compound; symmetry; method; real part of the dielectric function at 633 nm; ε″(633 nm)
ordered MgGa0.5Al1.5; R-3m, no. 166; r²SCAN; -35; 32
Ca2Ag2In3; C2/m, no. 12; r²SCAN; -11; 17
Mg14AgIn; P4/mmm, no. 123; r²SCAN; -31; 10
MoCuP2; P6_3/mmc, no. 194; r²SCAN; 10; 15
Mg4PtCu; I422, no. 97; r²SCAN; -18; 16
LaFeCoP2; I-4m2; r²SCAN; 3.8; 18
Mn2GaAl; Pmmm; r²SCAN; 1.9; 16
V4GaC2Sb; P-6m2, no. 187; r²SCAN; 2.3; 21
SrNi6Cu6; Immm, no. 71; r²SCAN; -5.2; 17
Sr3Pt3Sn; Cmcm, no. 63; r²SCAN; -0.97; 12
CsCl-type LuPd; Pm-3m; r²SCAN; -9.0; 5.1
Sr3ZnAl4; Pmmn, no. 59; r²SCAN; 2.2; 23
Ba2Mg6Ga3; P-62m, no. 189; r²SCAN; -3.5; 14
Ti4C2SeS; P-6m2; r²SCAN; 0.86; 13
Mg5Ge2Bi2; Cmce, no. 64; r²SCAN; 7.4; 27
CeNi9Si4; I4/mcm, no. 140; r²SCAN; -3.2; 15